First-principles data

According to r2SCAN+D3(BJ)-ATM, AgAu3As4O12 (C2) (remark: doubtful: it includes the strain energy of another functional's geometry) has an energy of formation of -0.75 eV per atom.
According to PBEsol, FeCoSi4 (C2/m) (remark: doubtful: the cell's symmetry or starting geometry may have kept it from a lower structure) has an energy of formation of -0.48 eV per atom.
At the optB88-vdW level, rhombohedral NbTaLiNaO6 (R3, #146) (remark: doubtful: it includes the strain energy of another functional's geometry) shows an energy of formation of -2.93 eV per atom.
According to MACE-MPA-0+D3(BJ) (machine-learned potential), SnHfSiO6 (P2) has an energy of formation of -2.59 eV per atom.
At the PET-OMAD-S (machine-learned potential) level, rhombohedral Na2ClBr (R-3m, #166) shows an energy of formation of -1.74 eV per atom.
At the PBE+D3(BJ) level, orthorhombic Zn3CdSe2STe (Cmm2, #35) shows an energy of formation of -0.61 eV per atom.
According to PBE, orthorhombic Zn4S3Te (Amm2, #38) has an energy of formation of -0.66 eV per atom.
According to r2SCAN, monoclinic Al3Ga2ScN6 (Cm, #8) (remark: doubtful: it includes the strain energy of another functional's geometry) has an energy of formation of -1.27 eV per atom.
According to PET-OMat-S (machine-learned potential), orthorhombic Zn2Mg2S3Se (Pmm2, #25) has an energy of formation of -1.07 eV per atom.
According to PBEsol, CdZnSnGeO6 (R3) has an energy of formation of -1.56 eV per atom.
According to PBEsol, triclinic Sn3Si (P1, #1) has an energy of formation of 0.14 eV per atom.
At the MS2 level, hexagonal AuK5P2 (P6_3/mmc, #194) (remark: doubtful: it includes the strain energy of another functional's geometry) shows an energy of formation of -0.38 eV per atom.
At the SevenNet-l3i5 (machine-learned potential) level, HfO2 (Pbca) shows an energy of formation of -3.55 eV per atom. Experimentally, HfO2 (monoclinic, P21/c) has a formation enthalpy of -1144.7 kJ/mol (298 K).
At the PET-MAD-S 1.6 (machine-learned potential) level, trigonal Mg6S4TeSe (P3, #143) shows an energy of formation of -1.52 eV per atom.
According to PBE, monoclinic WNbSi4 (C2/m, #12) has an energy of formation of -0.41 eV per atom.
According to PBE, monoclinic NbTaO5 (P2_1/m, #11) has an energy of formation of -2.78 eV per atom.